amorphous InGaZnO4 of low density (5.53 g/cm³), O atom (neighbours Ga at 1.82 Å (which has 4 O), Ga at 1.84 Å (4 O), Zn at 1.97 Å (3 O); 2.66 Å from the defect) at an O vacancy (charge 0; the missing O was bonded to 2 Ga and 2 Zn; nearest metals Ga at 1.2 Å, Zn at 1.8 Å, Zn at 1.9 Å, Ga at 2.6 Å and Ga at 2.9 Å), 1 eV broadening, energy scale calibrated to ZnO's measured peak by LAK with a full core hole on r²SCAN geometries (remark: not checked against measurements; a learned potential made the glass) → peak cross-section of the O K-edge absorption (1st of 2 peaks) 0.90 Mb, peak cross-section of the O K-edge absorption (2nd of 2 peaks) 1.24 Mb
the aqueous conversion of [Mn(C6H5O7)(OH)(H2O)4]²⁻ (distorted octahedral, sextet, ligand bound by 1 carboxyl O, protonated at alcohol O) to [Mn(C6H5O7)(OH)(H2O)]²⁻ (trigonal bipyramidal, sextet, ligand bound by 1 alcohol OH and 2 carboxyl O, protonated at coordinated alcohol O), balanced by liquid water; ligand, in any protonation state: citrate by PBE0-D3(BJ)/SMD//B3LYP-D4 with no outer waters (remark: not checked against measurements) → standard Gibbs energy change at 25 °C -39.9 kJ/mol
c-diindium trioxide, Al_In-N_O associate, charge +2, spin 1/2, on the In site with 6 O at a mean 2.19 Å, about C1 symmetry, nucleus: In with 5 O at 2.10 to 2.17 Å, 3.04 Å from the atom with the most spin by DFT-HSE06 (remark: the isotropic part lacks core polarization) → isotropic ¹¹⁵In hyperfine coupling a -20.9 MHz, axial ¹¹⁵In hyperfine coupling b (A∥ = a + 2b) 4.09 MHz
cubic Sc2O3 (Ia-3), N on O's site, net spin 2 μB at charge +3 and 1 μB at charge +2 by DFT-HSE06 (remark: one charge is never the lowest (negative U)) → mass-weighted displacement ΔQ between the charge states (+3/+2) 1.86 amu^½ Å, largest displacement of an atom between the charge states (+3/+2) 0.15 Å
the gas-phase reaction RuCp2 + Si(OCH3)(OSiH3)3 → Ru(CH3O)Cp + Si(OSiH3)3(cyclo[CHCHCHCHCH]), second reactant: a molecular model of a methoxy group; surface modeled: silica by PW6B95-D3(BJ)//ωB97X-D3(BJ) (remark: not checked against measurements) → reaction enthalpy at 298 K 341.3 kJ/mol
SiH₂I₂* → SiH₂I* + I* step on a CoSi(100) slab with Co/Si termination and 3.2 Me-amd per nm² already adsorbed, 1.56 nm² cell, Me-amd: N,N'-dimethylacetamidinate by optB88-vdW//rev-vdW-DF2 (remark: the same calculation in rev-vdW-DF2 missed its lab check on clean surfaces' barriers; the layer has a lower arrangement that the search missed; the saddle has no imaginary mode on a rigid slab; the saddle is mainly another motion than the bond's breaking; it binds differently on the clean surface; the clean surface's cell may differ in width) → energy of the transition state less that on the clean surface, both relative to the gas 2.03 eV
aqueous-phase Si–H scission by NH₂O⁻ in the Si(SiH₃)₂F-H cluster model of Si, extra explicit waters: 3, etchant: 1 M, mechanism: associative, path: alternative to the lowest found by ωB97M-V/C-PCM//B3LYP-D4 (remark: this method missed its lab check; rough, as a constrained structure stands in for a saddle) → Gibbs energy barrier at 25 °C (largest rise from the reactants or any minimum reached first) 76.5 kJ/mol
4H-carborundum, Au_Si, 4H polytype, charge -2, spin 1/2, on the hexagonal site of Si, about Cs symmetry, nucleus: Si with 4 C at 1.84 to 1.90 Å, 3.07 Å from the atom with the most spin, mean of 2 alike by PBEsol on HSE06 geometries → net spin on the atom (in its Voronoi cell) 0.023 electrons
Sn-substituted AlN (P63mc, Al-site dopant fraction 6.25%, dopant concentration 3.0×10²¹ cm⁻³), periodic dopants in the neutral charge state, lattice vectors of the r2SCAN-relaxed undoped host, spin-orbit effects omitted by HSE06 on r²SCAN geometries (remark: not checked against measurements) → magnetic moment per dopant 1 μB, magnetic moment on Sn 0.20 μB, magnetic moment on Sn's neighbors 0.46 μB
hydroxylated monoclinic ZrO2(-111), with 4.5 bridging OH per nm², N atom (bonded to 2 C and Zr) of intact adsorbed ZrCp(NMe2)3, coverage 0.75 per nm² by PBEsol ΔSCF on r²SCAN+rVV10 geometries (remark: not checked against measurements; partly dissociated, with a bond stretched by over 18%; a bond of the surface opens) → core-level N 1s binding-energy shift (relative to N bonded to 2 C and Zr in gaseous ZrCp(NMe2)3, a mean over 3 such atoms) -0.87 eV
bare AlN(10-10), F atom (bonded to Al of the surface; the lower in binding energy of 2 such) of reacted MoF6 (split into F4Mo (on Al and N) and 2 × F (on Al)), coverage 1.08 per nm² by HSE06 ΔSCF on r²SCAN+rVV10 geometries (remark: not checked against measurements; other products may be lower) → core-level F 1s binding-energy shift (relative to F bonded to Mo in gaseous MoF6) -4.93 eV
In-doped 4H-SiC (P6₃mc, 0.781% of Si sites substituted, 3.8×10²⁰ cm⁻³), neutral dopant in a periodic supercell, hexagonal site with 4 C neighbors, undoped r2SCAN lattice parameters, 3m site symmetry, without SOC by LAK on r²SCAN geometries (remark: not checked against measurements) → theoretical band gap of the undoped host 3.008 eV
neutral aqueous hydrolysis of Zr(OH)₃–OZr(OH)₃ (a cluster mimicking ZrO₂) at the Zr–O bond, hydrolysis in pure H₂O, 4 explicit waters in addition to the reactants by ωB97M-V/C-PCM//B3LYP-D4 (remark: this method missed its lab check; includes the metal's uptake of water; the metal may hold too few waters; forms with a further bridge, which can be much lower, were left out) → Gibbs energy of the reactant complex relative to the separated reactants (25 °C) -136.4 kJ/mol, Gibbs energy of the transition state relative to the separated reactants (Zr-O breaks, 25 °C) -77.4 kJ/mol, Gibbs energy of the product complex relative to the separated reactants (25 °C) -111.7 kJ/mol
wurtzite gallium mononitride, Fe_Ga-Sn_Ga associate, charge 0, spin 2, about Cs symmetry, nucleus: Ga with 4 N at 1.92 to 1.96 Å, 3.08 Å from the atom with the most spin, mean of 2 alike by PBEsol on HSE06 geometries → quadrupole coupling eQVzz/h of ⁶⁹Ga -6.50 MHz, net spin on the atom (in its Voronoi cell) 0.009 electrons
ZrO₂ with the monoclinic P21/c structure and dual cation substitution by Mg (3.12%) and Mo (3.12%), fully relaxed, single Zr₃₀MgMoO₆₄ SQS by r²SCAN+rVV10 (remark: not checked against measurements) → energy relative to the polar Pca21 phase -32.6 meV per formula unit
non-crystalline As₂Se₃, reaction Se-Se + H2O → Se-OH + H-Se of one molecule with one Se-Se bond, at one 2.36 Å bond picked for a low product, with the attacked Se bonded to 1 Se and 1 As, and the leaving Se to 1 Se and 1 As at an angle of 108° to the bond by PBE0-D3(BJ) on r²SCAN+rVV10 geometries (remark: barely checked against measurements; a learned potential made the glass; other bonds change too; probably about 0.2 eV too low, to judge by coupled cluster on molecules; the highest of 2 saddles; a higher saddle may lie on the way) → transition-state energy (relative to the free gas and the empty glass) 2.04 eV, activation barrier (from the molecule's lowest state beside the bond) 2.54 eV
an O vacancy near the interface of nitrided SiO2 on the polar faces of 4H-SiC, 0.4 Å into the amorphous SiO2 from interface 1, the Si face, (0001), of 4H-SiC against nitrided SiO2, total charge 0, reaction: Si-Si + HCl → Si-Cl + H-Si by r²SCAN+rVV10 (remark: one path at one site in one model; may include a change elsewhere in the stack; not checked against measurements) → forward barrier 0.72 eV, reverse barrier 1.77 eV, reaction energy (final less initial state) -1.05 eV
tetragonal polymorph of HfO₂ (P42/nmc) with 6.25% of its cations replaced by Y, one cation plane normal to the polar phase's b axis being filled before the adjacent one is started, and 1.56% of its O sites left vacant to balance the charge, Hf₃₀Y₂O₆₃ supercell, zero stress by r²SCAN+rVV10 (remark: the tetragonal cell is distorted, and is tetragonal only on average; the cell is held, and may deform if free) → effective polar phonon frequency 144 cm-1
monoclinic hafnium(IV) oxide, Sn_Hf-Hᵢ associate, spin-polarized, total moment 0 μB at charge state -1 and 1 μB at charge state -2, not the lowest-energy structure but a metastable one at charge state -1 by DD-r²SCAN (remark: one charge is never the lowest (negative U); the pair isn't bound at some charges; the host also self-traps holes; such values missed their lab check) → vertical emission energy if radiative (hole capture at charge -2) 3.96 eV
CH₂OH on the hfac-covered Ru(0001) surface (1.3 hfac nm⁻²), 1.59 nm² cell, hfac: hexafluoroacetylacetonate by optB88-vdW//rev-vdW-DF2 (remark: the same calculation in rev-vdW-DF2 missed its lab check on clean surfaces; the clean surface's cell may differ in width) → change in adsorption energy from the clean surface (positive if weaker) -0.37 eV
zinc-blende GaSb (F-43m), Si on Sb's site next to a vacancy of Sb, charge +2, Cs symmetry, local vibrational mode: the 3rd highest of 3, mainly a stretch of Ga-Si by PBEsol at r²SCAN's lattice → harmonic wavenumber (64-site cell, one k-point) 311 cm-1
SOCl₂ adsorbate on Si(111) with a complete Si–H termination layer, molecular adsorption, coverage 0.87 nm⁻² by r²SCAN+rVV10 (remark: not checked against measurements; at best metastable, as a reacted form is lower in r2SCAN+rVV10) → adsorption energy (negative if bound) -0.30 eV
bare Al(111), C atom (bonded to F and 2 C; one of 2 alike) of intact adsorbed hexafluorobutadiene, coverage 0.91 per nm² by r²SCAN ΔSCF on r²SCAN+rVV10 geometries (remark: its lab check passed, but had no case like this; at best metastable, as a reacted form is lower) → core-level C 1s binding energy (from the Fermi level, calibrated to one measured line) 286.28 eV
cubic diamond (carbon), Cuᵢ, 1 × 10²⁰ cm⁻³ neutral defects, each with 1 unpaired spin by r²SCAN + T-matrix and Boltzmann transport (remark: this method missed its lab check; leaves out scattering by the defect's spin or reorientation; rough, as its electronic state depends on the k-points; rough, as an atom is too loosely held to be harmonic; the force constants are rough) → lattice thermal conductivity at 200 K 710 W/(m K), lattice thermal conductivity at 400 K 351 W/(m K), lattice thermal conductivity at 600 K 317 W/(m K)